Fe1 O4 P1 (space group No. 63) (NM calculation) was studied in rSCAN (remark: doubtful: it includes the strain energy of another functional's geometry), where its relative energy vs. the run started from ferromagnetic order equals 1656 meV per Fe atom.